DFT results

CaPdPtGe2 (space group I-4m2, #119) by r2SCAN → ρ 8.59 g/cm^3, energy relative to the most stable decomposition products 23 meV atom⁻¹, E_coh 4.69 eV per atom, total DOS at the Fermi energy 0.49 per eV per atom
Ta2Co2NiGe (space group Cmcm, #63), element: Ni by r2SCAN → mean screening shift of the Ni 2p3/2 core level -0.28 eV
LiTaOF4 (space group C2) by at 0 K, r2SCAN → max. clamped EO coefficient rij 56.45 pm/V, constant-strain EO figure of merit n³r in the most favorable direction 334.9 pm/V, highest ratio of constant-strain n³r to relative permittivity along the field 14.66 pm/V
K2BrCl (space group R-3m, #166) by r2SCAN+rVV10 → ρ 2.47 g/cm^3, energy relative to the most stable decomposition products 3 meV atom⁻¹, E_coh 3.29 eV per atom